crystal, symmetry, case, functional, result
PtPd3Bi8, R-3, "Cd_Bi (next to 1 Bi and 3 Pd), 1-in-16 replacement", GGA-PBEsol, N(E) within ~0.4 eV of EF 0.471 states/eV per atom
VRuTe3, R-3, -, HSE06 hybrid DFT, N(E) within ~0.4 eV of EF 0.497 states/eV per atom; spin polarization near the Fermi level 18.22 %; largest on-site spin moment 2.562 μ_B
Al2PAs, R-3m, "neutral As_Al (next to 6 As), 32-atom host supercell", HSE06 hybrid DFT, N(E) within ~0.4 eV of EF 0.224 states/eV per atom
BaMg5Ni2, C2/m, -, GGA-PBEsol, N(E) within ~0.4 eV of EF 0.596 states/eV per atom
TiSi2, P3212, "Ge substituting for Ti, 1 in 9", r2SCAN+SOC, N(E) within ~0.4 eV of EF 0.383 states/eV per atom
MnGaAl, P42/mmc, "neutral V_Mn, 24-atom host supercell", r2SCAN meta-GGA, N(E) within ~0.4 eV of EF 0.432 states/eV per atom; spin polarization near the Fermi level -19.62 %; net spin magnetisation per cell 14.43 μ_B; largest on-site spin moment 2.707 μ_B
Au3SnSb2, I4/mmm, -, HSE06 hybrid DFT, N(E) within ~0.4 eV of EF 0.374 states/eV per atom
Nb4ZnC2P, P-6m2, "neutral Nb_Zn, 32-atom host supercell", r2SCAN+SOC, N(E) within ~0.4 eV of EF 0.368 states/eV per atom